According to r2SCAN+rVV10, a surface Hf atom (bonded to 6 O, and to O of the adsorbate; 1.5 Å below the adsorbate-free surface's top heavy atom; one of 2 alike) beside intact adsorbed Ti(OiPr)4 on hydroxylated (-111) face of monoclinic-phase HfO2 bearing 2.3 terminal and 2.3 bridging OH groups per square nanometer (coverage 0.57 × 10¹⁴ cm⁻²) has a shortest Hf-O bond distance of 2.03 Å, a maximum bond distance r_max(Hf–O) of 2.23 Å and a Hf–O bond length to the adsorbate of 2.14 Å.